Simulation summary

formula	system	theory	remark	result
a-WO₃ surface (4.1 OH nm⁻²) representing the native oxide of tungsten	bis(ethylcyclopentadienyl)ruthenium adsorbed on a full inhibitor layer of (dimethylamino)trimethylsilane (bound by SiMe3(NMe2) + H* → SiC3H9* + C2H7N; 2.7 per nm²), less one molecule per cell,, in-plane cell area 1.46 nm²	transition-state theory on rev-vdW-DF2//r2SCAN+rVV10	not checked against measurements; one patch of a glass that a learned potential made; with estimated vibrations	Arrhenius activation energy of molecular desorption (250 °C) 0.69 eV; log10 of the rate constant of molecular desorption in s⁻¹ (150 °C) 10.1; log10 of the rate constant of molecular desorption in s⁻¹ (250 °C) 11.6; log10 of the rate constant of molecular desorption in s⁻¹ (350 °C) 12.7
bare Cu(111)	tetrakis(dimethylamido)hafnium adsorbed on a full inhibitor layer of 2,2,6,6-tetramethyl-3,5-heptanedione (enol) (bound by Hthd → C11H19O2* + ½ H2; 1.3 per nm²), less one molecule per cell,, 1.48 nm² cell	transition-state theory on r2SCAN+rVV10	not checked against measurements; with estimated vibrations	Arrhenius activation energy of molecular desorption (250 °C) 1.81 eV; log10 of the prefactor of molecular desorption in s⁻¹ (250 °C) 22.3; log10 of the rate constant of molecular desorption in s⁻¹ (150 °C) 0.7; log10 of the rate constant of molecular desorption in s⁻¹ (250 °C) 4.9; log10 of the rate constant of molecular desorption in s⁻¹ (350 °C) 7.6
clean TiN (100) facet	SiH3(NSi2H6) adsorbed, in-plane cell area 1.16 nm²	transition-state theory on r2SCAN+rVV10	not checked against measurements	Arrhenius activation energy of molecular desorption (250 °C) 1.84 eV; log10 of the prefactor of molecular desorption in s⁻¹ (250 °C) 20.7; log10 of the rate constant of molecular desorption in s⁻¹ (150 °C) -1.2; log10 of the rate constant of molecular desorption in s⁻¹ (250 °C) 3.0; log10 of the rate constant of molecular desorption in s⁻¹ (350 °C) 5.8; log10 of the rate constant of molecular desorption in s⁻¹ (450 °C) 7.8
non-crystalline Si₃N₄ with 4.3 surface NH₂ and 4.3 surface NH per square nanometer	isopropanol adsorbed, in-plane cell area 1.16 nm²	transition-state theory on optB88-vdW//r2SCAN+rVV10	not checked against measurements; one patch of a glass that a learned potential made; the slab has a lower form	Arrhenius activation energy of molecular desorption (250 °C) 0.85 eV; log10 of the rate constant of molecular desorption in s⁻¹ (150 °C) 6.8; log10 of the rate constant of molecular desorption in s⁻¹ (250 °C) 8.7; log10 of the rate constant of molecular desorption in s⁻¹ (350 °C) 10.0; log10 of the rate constant of molecular desorption in s⁻¹ (450 °C) 10.9
bare Ru(0001)	bis(acetylacetonato)dicarbonylruthenium adsorbed on a full inhibitor layer of aniline (bound by aniline → C6H6N* + ½ H2; 1.9 per nm²), less one molecule per cell,, 1.57 nm² cell	transition-state theory on r2SCAN+rVV10	not checked against measurements; with estimated vibrations	Arrhenius activation energy of molecular desorption (250 °C) 3.25 eV; log10 of the prefactor of molecular desorption in s⁻¹ (250 °C) 20.4; log10 of the rate constant of molecular desorption in s⁻¹ (150 °C) -18.4; log10 of the rate constant of molecular desorption in s⁻¹ (250 °C) -10.9; log10 of the rate constant of molecular desorption in s⁻¹ (350 °C) -5.9
amorphous Al₂O₃ with 7.2×10¹⁴ OH/cm²	trimethoxy(phenyl)silane adsorbed, in-plane cell area 2.22 nm²	transition-state theory on ωB97M-V//r2SCAN+rVV10	not checked against measurements; one patch of a glass that a learned potential made; the slab has a lower form	Arrhenius activation energy of molecular desorption (250 °C) 1.66 eV; log10 of the rate constant of molecular desorption in s⁻¹ (150 °C) 1.1; log10 of the rate constant of molecular desorption in s⁻¹ (250 °C) 4.9; log10 of the rate constant of molecular desorption in s⁻¹ (350 °C) 7.5; log10 of the rate constant of molecular desorption in s⁻¹ (450 °C) 9.3
amorphous SiO2 with 4.1 OH per nm²	AsH3 adsorbed, 1.45 nm² cell	transition-state theory on r2SCAN+rVV10	not checked against measurements; one patch of a glass that a learned potential made; the slab has a lower form	Arrhenius activation energy of molecular desorption (250 °C) 0.30 eV; log10 of the prefactor of molecular desorption in s⁻¹ (250 °C) 14.6; log10 of the rate constant of molecular desorption in s⁻¹ (150 °C) 11.0; log10 of the rate constant of molecular desorption in s⁻¹ (250 °C) 11.7; log10 of the rate constant of molecular desorption in s⁻¹ (350 °C) 12.2; log10 of the rate constant of molecular desorption in s⁻¹ (450 °C) 12.5
bare tungsten(110)	TaCl5 adsorbed on a full inhibitor layer of aniline (bound by aniline → C6H6N* + ½ H2; 2.0 per nm²), in-plane cell area 1.48 nm²	transition-state theory on optB88-vdW//r2SCAN+rVV10	not checked against measurements; the inhibitors move aside, over an unknown barrier; with estimated vibrations	Arrhenius activation energy of molecular desorption (400 °C) 2.35 eV; log10 of the rate constant of molecular desorption in s⁻¹ (250 °C) -4.9; log10 of the rate constant of molecular desorption in s⁻¹ (400 °C) 0.2; log10 of the rate constant of molecular desorption in s⁻¹ (550 °C) 3.4
bare molybdenum(110)	trimethylgallium adsorbed on a full inhibitor layer of aniline (bound by aniline → C6H6N* + ½ H2; 2.6 per nm²), in-plane cell area 1.54 nm²	transition-state theory on r2SCAN+rVV10	not checked against measurements; with estimated vibrations	Arrhenius activation energy of molecular desorption (250 °C) 0.60 eV; log10 of the prefactor of molecular desorption in s⁻¹ (250 °C) 16.1; log10 of the rate constant of molecular desorption in s⁻¹ (150 °C) 9.0; log10 of the rate constant of molecular desorption in s⁻¹ (250 °C) 10.3; log10 of the rate constant of molecular desorption in s⁻¹ (350 °C) 11.2
amorphous HfO2 with 6.7 OH per nm²	p-toluidine adsorbed, 1.19 nm² cell	transition-state theory on r2SCAN+rVV10	not checked against measurements; one patch of a glass that a learned potential made	Arrhenius activation energy of molecular desorption (250 °C) 1.42 eV; log10 of the prefactor of molecular desorption in s⁻¹ (250 °C) 18.8; log10 of the rate constant of molecular desorption in s⁻¹ (150 °C) 1.9; log10 of the rate constant of molecular desorption in s⁻¹ (250 °C) 5.1; log10 of the rate constant of molecular desorption in s⁻¹ (350 °C) 7.3; log10 of the rate constant of molecular desorption in s⁻¹ (450 °C) 8.9
bare iridium(111)	MoO2Cl2 adsorbed, in-plane cell area 1.02 nm²	transition-state theory on rev-vdW-DF2//r2SCAN+rVV10	this method missed its lab check on desorption; the adsorbed molecule has a nearly broken bond	Arrhenius activation energy of molecular desorption (250 °C) 1.69 eV; log10 of the rate constant of molecular desorption in s⁻¹ (150 °C) -2.1; log10 of the rate constant of molecular desorption in s⁻¹ (250 °C) 1.7; log10 of the rate constant of molecular desorption in s⁻¹ (350 °C) 4.3; log10 of the rate constant of molecular desorption in s⁻¹ (450 °C) 6.2
Cu₂O(100) with 5.6×10¹⁴ cm⁻² bridging OH (copper native oxide model)	dicarbonyl(methylcyclopentadienyl)(nitrosyl)molybdenum adsorbed, in-plane cell area 1.43 nm²	transition-state theory on rev-vdW-DF2//r2SCAN+rVV10	not checked against measurements	Arrhenius activation energy of molecular desorption (250 °C) 0.61 eV; log10 of the rate constant of molecular desorption in s⁻¹ (150 °C) 10.7; log10 of the rate constant of molecular desorption in s⁻¹ (250 °C) 12.1; log10 of the rate constant of molecular desorption in s⁻¹ (350 °C) 13.1
AlN(0001) surface terminated by NH₂ on three quarters of the top Al and by NH₃ on the remaining quarter	tetraisopropoxohafnium adsorbed, in-plane cell area 1.00 nm²	transition-state theory on ωB97M-V//r2SCAN+rVV10	not checked against measurements; crowded by its periodic images; the polar slab has an unscreened field	Arrhenius activation energy of molecular desorption (250 °C) 1.47 eV; log10 of the rate constant of molecular desorption in s⁻¹ (150 °C) 3.2; log10 of the rate constant of molecular desorption in s⁻¹ (250 °C) 6.6; log10 of the rate constant of molecular desorption in s⁻¹ (350 °C) 8.9; log10 of the rate constant of molecular desorption in s⁻¹ (450 °C) 10.5
bare Si0.5Ge0.5(100), with buckled dimers (p(2×2))	PH3 adsorbed, 1.22 nm² cell	transition-state theory on rev-vdW-DF2//r2SCAN+rVV10	not checked against measurements; one random arrangement of the alloy	Arrhenius activation energy of molecular desorption (250 °C) 0.92 eV; log10 of the rate constant of molecular desorption in s⁻¹ (150 °C) 4.7; log10 of the rate constant of molecular desorption in s⁻¹ (250 °C) 6.8; log10 of the rate constant of molecular desorption in s⁻¹ (350 °C) 8.2; log10 of the rate constant of molecular desorption in s⁻¹ (450 °C) 9.2
bare platinum(111)	HfCl4 adsorbed on a full inhibitor layer of trimethoxy(propyl)silane (bound by Si(nPr)(OMe)3 → SiC6H15O3* + ½ H2; 1.8 per nm²), less one molecule per cell,, in-plane cell area 1.67 nm²	transition-state theory on r2SCAN+rVV10	not checked against measurements; with estimated vibrations	Arrhenius activation energy of molecular desorption (250 °C) 2.57 eV; log10 of the prefactor of molecular desorption in s⁻¹ (250 °C) 17.2; log10 of the rate constant of molecular desorption in s⁻¹ (150 °C) -13.5; log10 of the rate constant of molecular desorption in s⁻¹ (250 °C) -7.6; log10 of the rate constant of molecular desorption in s⁻¹ (350 °C) -3.6
bare WC(0001), ending in W	HfCl4 adsorbed, in-plane cell area 0.88 nm²	transition-state theory on rev-vdW-DF2//r2SCAN+rVV10	not checked against measurements; a lower, reacted state exists; the adsorbed molecule has a nearly broken bond	Arrhenius activation energy of molecular desorption (250 °C) 2.29 eV; log10 of the rate constant of molecular desorption in s⁻¹ (150 °C) -9.9; log10 of the rate constant of molecular desorption in s⁻¹ (250 °C) -4.7; log10 of the rate constant of molecular desorption in s⁻¹ (350 °C) -1.2; log10 of the rate constant of molecular desorption in s⁻¹ (450 °C) 1.4